DFT results

bridgmanite (MgSiO3) (Pnma), Pt substituting for Mg, 1 in 8 by HSE06 => ΔE$_{sub}$ 8.99 eV
Mg$_{2}$RhAl$_{3}$ (R$\bar{3}$m) by PBEsol => near-Fermi-level density of states (DOS, window half-width ≈ 0.4 eV) 0.358 states/eV per atom
HfSnS3Te (Cm) by HSE06+D3(BJ) => near-Fermi-level density of states (DOS, window half-width ≈ 0.4 eV) 0.036 states/eV per atom
TaWN (P4/nmm) by r²SCAN => cell volume per atom 12.5 Å³ per atom
Mg2Zn3S4Se (I-4m2), (100) surface, 7.8 Å film by PBEsol+D3(BJ) => computed E$_{g}$^dir 2.647 eV
Tl$_{2}$HSBr (P2$_{1}$/m), (100) surface plane, thickness t = 18.0 Å by r²SCAN+rVV10+SOC (remark: doubtful: it includes the strain energy of another functional's geometry) => surface energy per unit area 0.28 J/m^2
LaFe2Si, (11-20) film, about 8 Å thick (on the ordered crystal's own axes) by HSE06 => net magnetization 1.18 Bohr magnetons per atom
RuNiSi (Pnma), (100) surface plane, thickness t = 8.2 Å by PBEsol => electron work function 4.42 eV